First-principles data

crystal & system & theory & remark & etch product desorption energy [eV] \\
\hline
α-AlF3(01-12) with one added AlF3 unit & reaction Al(py)* + 3 F* → AlF3(py)(g) (py = pyridine) at the added Al atom (originally bonded to 5 F), 1.92 nm² cell & RPBE//r2SCAN+rVV10 & not checked against measurements; a state may be metastable & 0.55 \\
bare amorphous Al2O3 & reaction Al(acac)3* + 3 H* (on O) → Al vacancy holding 3 H + Al(acac)3(g) at a top Al atom (originally bonded to 3 O), 1.11 nm² cell & r2SCAN+rVV10 & not checked against measurements; crowded by its periodic images; one patch of a glass that a learned potential made & 2.48 \\